Calculated properties

According to r2SCAN+rVV10, bis(ethylcyclopentadienyl)ruthenium adsorbed on amorphous Si3N4 with 4.3 NH2 and 4.3 NH per nm² (1.16 nm² cell) (remark: crowded by its periodic images; one patch of a glass that a learned potential made; the slab has a lower form) has a change in the cell's dipole moment on adsorption (positive if its positive end points outward) of 0.03 e Å, a zero-point correction to the adsorption energy of 0.02 eV and a harmonic entropy of adsorption (250 °C, 1 bar) of -185 J/(mol K).

According to r2SCAN+rVV10, tris(dimethylamino)(methyl)silane adsorbed on clean (110) facet of Mo (supercell area of 1.12 nm²) has a change in the cell's dipole moment on adsorption (positive if its positive end points outward) of 1.20 e Å, a change in work function on adsorption of -1.97 eV, a zero-point correction to the adsorption energy of 0.06 eV and a harmonic entropy of adsorption (250 °C, 1 bar) of -262 J/(mol K).

At the r2SCAN+rVV10 level, H2 adsorbed on a full inhibitor layer of trichloro(propyl)silane (bound by Si(nPr)Cl3 + H* → SiC3H7Cl2* + HCl; 2.7 per nm²) on amorphous Al2O3 surface with an OH density of 7.2 nm⁻² (supercell area of 1.11 nm²) (remark: one patch of a glass that a learned potential made; the slab has a lower form) shows a change in the cell's dipole moment on adsorption (positive if its positive end points outward) of 0.01 e Å, a zero-point correction to the adsorption energy of 0.05 eV and a harmonic entropy of adsorption (250 °C, 1 bar) of -71 J/(mol K).

According to r2SCAN+rVV10, H2 adsorbed on amorphous SiO2 with 4.1 OH per nm², carrying the product of O-H* + Mo(PhEt)2 → O-Mo(PhEt)(PhEt·H)* (supercell area of 1.45 nm²) (remark: one patch of a glass that a learned potential made; the precursor's own reaction is doubtful; the slab has a lower form) has a change in the cell's dipole moment on adsorption (positive if its positive end points outward) of -0.01 e Å, a zero-point correction to the adsorption energy of 0.06 eV and a harmonic entropy of adsorption (250 °C, 1 bar) of -73 J/(mol K).

At the r2SCAN+rVV10 level, Si2H6 adsorbed on dimerized (100) face of Si0.5Ge0.5 (2×1 reconstruction, every dimer atom singly Cl-terminated) (supercell area of 1.22 nm²) (remark: a lower, reacted state exists; one random arrangement of the alloy) shows a change in the cell's dipole moment on adsorption (positive if its positive end points outward) of -0.03 e Å, a zero-point correction to the adsorption energy of 0.02 eV and a harmonic entropy of adsorption (250 °C, 1 bar) of -124 J/(mol K).

At the r2SCAN+rVV10 level, bis(cyclopentadienyl)dihydridomolybdenum adsorbed on clean (110) facet of W (supercell area of 1.13 nm²) (remark: the adsorbed molecule has a nearly broken bond) shows a change in the cell's dipole moment on adsorption (positive if its positive end points outward) of 0.88 e Å, a change in work function on adsorption of -1.43 eV, a zero-point correction to the adsorption energy of -0.16 eV and a harmonic entropy of adsorption (250 °C, 1 bar) of -201 J/(mol K).

According to r2SCAN+rVV10, (3-aminopropyl)triethoxysilane adsorbed on bare TiN(100) (1.16 nm² cell) (remark: crowded by its periodic images) has a change in the cell's dipole moment on adsorption (positive if its positive end points outward) of 0.55 e Å, a change in work function on adsorption of -0.90 eV, a zero-point correction to the adsorption energy of 0.06 eV and a harmonic entropy of adsorption (250 °C, 1 bar) of -284 J/(mol K).

At the r2SCAN+rVV10 level, p-toluidine adsorbed on amorphous HfO2 surface with an OH density of 6.7 nm⁻² (supercell area of 1.19 nm²) (remark: one patch of a glass that a learned potential made) shows a change in the cell's dipole moment on adsorption (positive if its positive end points outward) of 0.22 e Å, a zero-point correction to the adsorption energy of 0.08 eV and a harmonic entropy of adsorption (250 °C, 1 bar) of -204 J/(mol K).